{"compound": "FeCoCaF6", "space_group": "P4_2nm, #102", "method": "r²SCAN+U and HSE06", "static dielectric constant": 7.1}
{"compound": "FeLaGe2O7", "space_group": "P2_1/c, #14", "method": "r²SCAN+U and HSE06", "static dielectric constant": 11.4}
{"compound": "WBaTeO5F2", "space_group": "P2_1/c, #14", "method": "DFT-r2SCAN", "static dielectric constant": 17.0}
{"compound": "PtSnS4", "space_group": "C2/m", "method": "r²SCAN and r²SCAN+rVV10", "static dielectric constant": 12.9}
{"compound": "defect chalcopyrite CdAl2Te4", "space_group": "I-4", "method": "r²SCAN and r²SCAN+rVV10", "static dielectric constant": 9.6}
{"compound": "Na4GeO4", "space_group": "P-1, #2", "method": "DFT-r2SCAN", "static dielectric constant": 6.3}
{"compound": "Sn2Se3S", "space_group": "Pm, #6", "method": "r²SCAN and r²SCAN+rVV10", "static dielectric constant": 15.7}
{"compound": "Ta2CrF12", "space_group": "P-1, #2", "method": "r²SCAN+U+rVV10 and HSE06", "static dielectric constant": 5.3}
{"compound": "MnTa3P6O24", "space_group": "P1, #1", "method": "r²SCAN+U and HSE06", "static dielectric constant": 9.4}
{"compound": "VTl3O4", "space_group": "Imm2, #44", "method": "DFT-r2SCAN", "static dielectric constant": 20.7}
{"compound": "AuPS4", "space_group": "P-1, #2", "method": "r²SCAN and r²SCAN+rVV10", "static dielectric constant": 7.0}
{"compound": "grossular (Al2Ca3Si3O12)", "method": "DFT-r2SCAN", "static dielectric constant": 8.6, "lab value": "static permittivity 8.53 (grossular, 298 K)"}
{"compound": "BiAlO3", "space_group": "Pmc21", "method": "DFT-r2SCAN", "static dielectric constant": 44.9, "lab value": "BiAlO3 (rhombohedral, R3c): static permittivity 94.2 (ceramic, 298 K)"}
{"compound": "InSrF5", "space_group": "C2/c, #15", "method": "DFT-r2SCAN", "static dielectric constant": 6.3}
{"compound": "Al3Fe", "space_group": "P4_2/mnm, #136", "method": "DFT-r2SCAN", "static dielectric constant": 40.3}
{"compound": "Lu2BaO4", "space_group": "Pnma, #62", "method": "DFT-r2SCAN", "static dielectric constant": 17.4}